* bare α-Al2O3(1-102), ordered monolayer of the alcohol C12H26O (R-OH → RO* + H*, R = dodecyl, H* on a surface anion), 4.11 molecules per nm², 1 per cell: rev-vdW-DF2 number of gauche dihedrals in the tail chains 0 per cell, mean number of adsorbate–substrate bonds 1 per molecule, O_ads–Al_surf bond distance 1.83 angstrom
* clean MgO(100), ordered monolayer of the sulfonic acid C10H5F17O3S (R-SO3H → RSO3* + H*, R = 1H,1H,2H,2H-perfluorodecyl, H* on a surface anion), 2-molecule cell, 3.79 molecules/nm²: rev-vdW-DF2 number of gauche dihedrals in the tail chains 0 per cell, mean number of adsorbate–substrate bonds 2.5 per molecule, average adsorbate–substrate bond length d(O–Mg) 2.16 angstrom